L21 Pd2TiSn, (110) surface plane by r2SCAN meta-GGA → E_vac − E_F 4.43 eV
TlNdSe2 in R-3m by HSE06+D3 → volume 29.3 A^3/atom
NbXeF7 in No. 2 by r²SCAN+rVV10 → E_f -2.46 eV per atom
Mg6VMn3Fe5H30 in P1 by r2SCAN meta-GGA → bulk modulus 76 GPa
Zr2VW2ReO16 in Pm by r²SCAN+rVV10 → G 30 GPa, E-modulus 69 GPa
LaN (lanthanum nitride) in No. 216 by the study of doping limits (r²SCAN, against HSE06's band edges) → p-type pinning energy relative to the VBM 0.55 eV, n-type Fermi-level pinning position below the conduction band edge -0.55 eV
AlIrCl6 in R3 by HSE06 hybrid DFT → computed smallest direct gap 3.87 eV, computed band gap with SOC 3.78 eV
Co16B15 (cobalt boride) in No. 8 by r2SCAN meta-GGA → volume 7.8 A^3/atom
ZnHfN2 (zinc hafnium nitride) in No. 155 by r2SCAN meta-GGA → volume 16.4 A^3/atom
Rb3BAs2 in Immm by r²SCAN+rVV10 → E_f -0.48 eV per atom
Cs4NaSnWO3F9 in No. 6 by r2SCAN meta-GGA → G 11 GPa, E-modulus 29 GPa
LiMnPd14S16 (lithium manganese palladium sulfide) in No. 8, (010) surface plane by r2SCAN meta-GGA → surface energy γ 1.06 J/m^2
intermetallic ZrCoSn in No. 189 by r2SCAN meta-GGA → mass density 8.44 g/cm³, decomposition energy (negative if stable) 20 meV atom⁻¹, cohesive energy of the solid 5.00 eV per atom, N(E_F) 0.22 per eV per atom
HfAs2O7 in C2/c by HSE06 hybrid DFT → computed smallest direct gap 6.17 eV, computed band gap with SOC 6.17 eV
clinopyroxene CaFeGe2O6 by r²SCAN+U → net spin moment 0.00 μB per atom
chalcopyrite CuBS2 by B3LYP → volume 14.8 A^3/atom
orthorhombic Bi2SiO5 in No. 36 by r2SCAN meta-GGA → hole self-trapping energy 0.33 eV, self-trapped hole (STH) level above E_v 1.15 eV
LiAl2SbTe2 in No. 36 by HSE06 hybrid DFT → computed E_gap 2.16 eV
Ta8Hg2Zn2C7 in P-3m1 by r2SCAN meta-GGA → computed E_gap 0.00 eV
intermetallic MnPd4Cd3 in No. 11 by r2SCAN meta-GGA → mass density 10.33 g/cm³, decomposition energy (negative if stable) 23 meV atom⁻¹, cohesive energy of the solid 3.31 eV per atom, N(E_F) 0.24 per eV per atom
K2NiF4-type Sr2TiO4 by r2SCAN meta-GGA → (∂E_g/∂T)_V at T ≈ 300 K (fixed cell, r²SCAN phonons) -0.206 meV/K
AlS (aluminum sulfide) in No. 194 by QSGW with the vertex → quasiparticle band gap from QSGW including vertex corrections 2.90 eV, minimum direct band gap from QSGW with vertex corrections 3.84 eV
Li4ZnGe2Te3S4 in C2 by HSE06 hybrid DFT → computed smallest direct gap 2.84 eV, computed band gap with SOC 2.52 eV
Sr15LaCr15TaO64 in No. 81 by HSE06 hybrid DFT → computed E_gap 3.22 eV